Task: estimate the r²SCAN result for an O atom (bonded to 1 In, 1 Ga and 2 Zn; 3.35 Å from the defect) at an O vacancy holding two H (charge +2; as one H on metal and a hydroxyl; the missing O was bonded to 1 In, 1 Ga and 1 Zn; nearest metals Ga at 1.8 Å, Zn at 2.1 Å, In at 2.1 Å, Ga at 3.0 Å and Zn at 3.6 Å) in non-crystalline In–Ga–Zn oxide with [In]:[Ga]:[Zn] = 2:1:1 (remark: such values missed their lab check; a learned potential made the glass; includes a lasting rearrangement of the glass).
Answer: ¹⁷O QCC (C_Q) 1.70 MHz and EFG asymmetry parameter η 0.65

Task: estimate the HSE06 on r2SCAN geometries result for an O atom (bonded to 1 In and 2 Ga at 1.79 to 2.26 Å) in a-InGaZnO4 at a low density of 5.24 g/cm³ (quenched structure 3, no defects) (remark: such values missed their lab check; a learned potential made the glass).
Answer: ¹⁷O QCC (C_Q) -5.58 MHz